Calculated properties

LaY3Al4O12 (Pm) by r2SCAN => net magnetic moment μ 0.0 Bohr magnetons per atom
Hf6Ge7Se7 (P2/c) by r2SCAN+rVV10 => net magnetic moment μ 0.0 Bohr magnetons per atom
Nb5MoSb4Te10 (Fmm2) by r2SCAN+rVV10 (remark: the magnetic order is undecided) => net magnetic moment μ 0.0 Bohr magnetons per atom
ZnBe3Se4 (Cm) by r2SCAN+rVV10 => net magnetic moment μ 0.0 Bohr magnetons per atom
Zr7Nb2N9 (Fm-3m) by r2SCAN => net magnetic moment μ 0.0 Bohr magnetons per atom
Ru13Ir14 (Fm-3m) by r2SCAN => net magnetic moment μ 0.0 Bohr magnetons per atom
Ti2FeCo3 (R-3m) by r2SCAN => net magnetic moment μ 0.8 Bohr magnetons per atom
SrAgAlGe2 (I-4m2) by r2SCAN => net magnetic moment μ 0.0 Bohr magnetons per atom